r2SCAN with HSE06 band edges predicts that the interface between Zr3Hf and a-ZrO2 (remark: a learned potential made the glass; doubtful) has a hole barrier height of 4.20 eV.

r2SCAN+rVV10 predicts that the tetragonal CoGa3(001)/cubic CdS(110) interface has a minimum atom–atom distance between film and substrate of 2.22 Å and an interface dipole (ID) of 0.206 eV.

r2SCAN+rVV10 gives the tetragonal MnAl(101)/α-Ti3AlC2(0001) interface, coincidence cell 2 a minimum atom–atom distance between film and substrate of 2.61 Å.

r2SCAN+rVV10 with HSE06 band edges gives hexagonal SrCuAs(10-10)/tetragonal InGaAs2(001) [zincblende (100)] a valence band discontinuity ΔE_v (positive if higher in the film) of 0.523 eV and a conduction band discontinuity ΔE_c (positive if higher in the film) of 0.489 eV.